Calculated properties

In₂NbVO₈ in P2, #3 by CHGNet 0.3.0 (machine-learned potential) → bulk modulus B_0 123 GPa
LaYAl₂ in Amm2, #38 by PET-OMat-S (machine-learned potential) → bulk modulus B_0 49 GPa
Nb₅W₄ in I4/mmm, #139 by MACE-MPA-0 (machine-learned potential) → bulk modulus B_0 253 GPa
TiNbPd₄ in C2/m, #12 by MACE-MPA-0 (machine-learned potential) → bulk modulus B_0 167 GPa
LaY₅Bi₆ in C2/m, #12 by PET-MAD-S 1.6 (machine-learned potential) → bulk modulus B_0 51 GPa
RbInP in C2/m, #12 by PBEsol → bulk modulus B_0 29 GPa
InGa5P3As3 in Pmm2 by r2SCAN → bulk modulus B_0 78 GPa
Ba2ZrO4 in I4/mmm, on the lattice of Ba2AlO4 by r2SCAN → bulk modulus B_0 221 GPa
VMn in Imma, #74 by PBEsol → bulk modulus B_0 259 GPa
BaSeI in Immm, #71 by PBEsol → bulk modulus B_0 20 GPa
Ag8Ga in I4/mmm, on the lattice of Ag8Pb by r2SCAN → bulk modulus B_0 64 GPa
Ti2CrIr2NiIn2 in P-4m2 by LDA → bulk modulus B_0 209 GPa